a-InGaZnO4 obtained at a quenching rate of 3 K ps⁻¹, Ga atom (bonded to 4 O; 3.28 Å from the defect) at interstitial H (charge -1; as H on metal; nearest metals Ga at 1.6 Å, Zn at 2.0 Å, Zn at 2.4 Å, Ga at 3.1 Å and Zn at 3.1 Å) / r²SCAN (remark: such values missed their lab check; a learned potential made the glass; usually not the lowest form at this charge; the sign means little, as η is near 1) / ⁷¹Ga QCC (C_Q): -24.2 MHz / η (EFG): 0.95